Simulation summary

Formula, Symmetry, System, Functional, Remark, Result, observed
NiAg5In4, C2/m, "(001) plane strained biaxially by +2.4%, remaining dimensions unchanged", HSEsol, -, average DOS within approximately ±0.2 eV of the Fermi level 0.359 states/eV per atom; mean in-plane normal stress in the tension-positive convention 3.511 GPa, -
Cu5Sn, Cmmm, at a pressure of 16 GPa, GGA-PBEsol, -, average DOS within approximately ±0.2 eV of the Fermi level 0.268 states/eV per atom, -
HfZr2S3Te3, Cm, -2.4% biaxial strain in the (001) plane, r2SCAN+D3(BJ), -, average DOS within approximately ±0.2 eV of the Fermi level 0.157 states/eV per atom; energy difference ΔE with respect to the unstrained lattice 11.54 meV per atom; mean in-plane normal stress in the tension-positive convention -2.850 GPa, -
RhAl5, P4/mmm, -, HSE06 hybrid DFT, -, average DOS within approximately ±0.2 eV of the Fermi level 0.283 states/eV per atom, -
Ga2AlAs3, F222, constrained to the Ga2AlSb3 lattice, r2SCAN meta-GGA, -, average DOS within approximately ±0.2 eV of the Fermi level 0.379 states/eV per atom, -
Mg2CoZn3, R-3m, strained +3.6% in shear between [11-20] and [1-100], r2SCAN meta-GGA, -, average DOS within approximately ±0.2 eV of the Fermi level 0.484 states/eV per atom; energy difference ΔE with respect to the unstrained lattice 3.502 meV per atom; stress in shear 2.065 GPa, -
Ta, Im-3m, under biaxial strain of -0.5% in the (111) plane, r2SCAN meta-GGA, -, average DOS within approximately ±0.2 eV of the Fermi level 1.273 states/eV per atom; mean magnitude of the group velocity on the Fermi surface 6.163 10⁵ m/s; energy difference ΔE with respect to the unstrained lattice 0.755 meV per atom; mean in-plane normal stress in the tension-positive convention -1.463 GPa, -
fcc Ag, -, under biaxial strain of -1.5% in the (110) plane, SCC-DFTB (tight binding), -, average DOS within approximately ±0.2 eV of the Fermi level 0.333 states/eV per atom; mean magnitude of the group velocity on the Fermi surface 11.76 10⁵ m/s; energy difference ΔE with respect to the unstrained lattice 3.104 meV per atom; mean in-plane normal stress in the tension-positive convention -1.771 GPa, -
PbHg4S5, I4/mmm, -, SCAN, -, average DOS within approximately ±0.2 eV of the Fermi level 0.289 states/eV per atom, -
Ta5MoCo4, P4/mmm, -, SOGGA, -, average DOS within approximately ±0.2 eV of the Fermi level 1.071 states/eV per atom, -
Pu4SeS3, Pm-3m, "+2.4% biaxial strain in the (001) plane, other dimensions held", DFT-LDA, -, average DOS within approximately ±0.2 eV of the Fermi level 3.395 states/eV per atom; spin polarization near the Fermi level 89.39 %; maximum local spin moment 4.829 μB; energy difference ΔE with respect to the unstrained lattice 19.32 meV per atom; mean in-plane normal stress in the tension-positive convention 5.594 GPa, -
Ta3Os, Pm-3n, -, r2SCAN meta-GGA, -, average DOS within approximately ±0.2 eV of the Fermi level 0.561 states/eV per atom; Hill shear modulus 117.2 GPa; Young's modulus (Voigt–Reuss–Hill average) 306.4 GPa; elastic stiffness coefficient c11 502.6 GPa; elastic stiffness coefficient c12 144.6 GPa; elastic stiffness coefficient c44 87.76 GPa, -
PtMn8, I4/mmm, -, GAM, -, average DOS within approximately ±0.2 eV of the Fermi level 1.360 states/eV per atom, -
Pd6SiC2, P-6, -, r2SCAN+rVV10, -, average DOS within approximately ±0.2 eV of the Fermi level 0.292 states/eV per atom, -
TiCr2, Fd-3m, -, r2SCAN meta-GGA, "doubtful: the k-mesh, or the interpolation on it, may be too coarse", average DOS within approximately ±0.2 eV of the Fermi level 0.500 states/eV per atom, -
CrCl3, Pm-3m, on the lattice of MoCl3, BEEF-vdW, -, average DOS within approximately ±0.2 eV of the Fermi level 1.361 states/eV per atom; mean magnitude of the group velocity on the Fermi surface 1.291 10⁵ m/s; spin polarization near the Fermi level 77.71 %; maximum local spin moment 2.945 μB, unstrained CrCl3 (vacancy-ordered CdCl2 type): ordered moment 3 μB (for Cr)
Au5Pd, P4/mmm, -, HISS, -, average DOS within approximately ±0.2 eV of the Fermi level 0.210 states/eV per atom, -
CaYB2S6, R-3, -, DFT-LDA, -, average DOS within approximately ±0.2 eV of the Fermi level 0.693 states/eV per atom, -
PdAuSn6, R-3, -, AM05, -, average DOS within approximately ±0.2 eV of the Fermi level 0.444 states/eV per atom, -
GaCoF6, R-3, at a pressure of 2.5 GPa, DFT-LDA, -, average DOS within approximately ±0.2 eV of the Fermi level 0.890 states/eV per atom; spin polarization near the Fermi level -99.91 %; maximum local spin moment 3.041 μB, -
Ta2TiMoSi4, Pmm2, uniaxially strained by +0.5% along [010], DFT-LDA, -, average DOS within approximately ±0.2 eV of the Fermi level 0.428 states/eV per atom; energy difference ΔE with respect to the unstrained lattice 0.318 meV per atom; uniaxial normal stress (compression negative) 1.119 GPa, -
Sr2Cu2Al, R-3m, under biaxial strain of +1.2% in the (0001) plane, r2SCAN meta-GGA, -, average DOS within approximately ±0.2 eV of the Fermi level 0.649 states/eV per atom; energy difference ΔE with respect to the unstrained lattice 3.010 meV per atom; mean in-plane normal stress in the tension-positive convention 1.338 GPa, -
TaWCo6, Pmm2, -, rev-vdW-DF2, -, average DOS within approximately ±0.2 eV of the Fermi level 0.933 states/eV per atom; spin polarization near the Fermi level 0.24 %; maximum local spin moment 0.608 μB, -
Ti3Te4, C2/m, at a pressure of 4.5 GPa, revTPSS, "doubtful: the average over energy may be far from the value at the Fermi level itself, and can even change the other way", average DOS within approximately ±0.2 eV of the Fermi level 0.770 states/eV per atom, -
InTeCl, C2/m, on the lattice of RhTeCl, r2SCAN+rVV10, -, average DOS within approximately ±0.2 eV of the Fermi level 0.108 states/eV per atom, -
LiPt3, Pm-3m, -, GGA-PBEsol, -, average DOS within approximately ±0.2 eV of the Fermi level 0.566 states/eV per atom; Hill shear modulus 98.15 GPa; Young's modulus (Voigt–Reuss–Hill average) 255.2 GPa; elastic stiffness coefficient c11 303.1 GPa; elastic stiffness coefficient c12 167.6 GPa; elastic stiffness coefficient c44 125.8 GPa, -
CrRh4, I4/m, -, r2SCAN meta-GGA, -, average DOS within approximately ±0.2 eV of the Fermi level 0.955 states/eV per atom; spin polarization near the Fermi level 23.97 %; maximum local spin moment 2.931 μB, -
InGaAl2Sb4, P222, -, r2SCAN-L, -, average DOS within approximately ±0.2 eV of the Fermi level 0.368 states/eV per atom, -
InGeP, Cm, -, AM05, -, average DOS within approximately ±0.2 eV of the Fermi level 0.368 states/eV per atom, -
yuanjiangite (AuSn), -, uniaxially strained by -1.5% along [0001], LAK, -, average DOS within approximately ±0.2 eV of the Fermi level 0.324 states/eV per atom; mean magnitude of the group velocity on the Fermi surface 12.02 10⁵ m/s; uniaxial normal stress (compression negative) -1.421 GPa, -
Ca4AgSnN2, Amm2, -, GGA-PBEsol, -, average DOS within approximately ±0.2 eV of the Fermi level 0.295 states/eV per atom, -
V3Co, Pm-3n, +2% uniaxial strain along [110], GGA-PBEsol, "doubtful: the average over energy may be far from the value at the Fermi level itself, and can even change the other way", average DOS within approximately ±0.2 eV of the Fermi level 0.785 states/eV per atom, -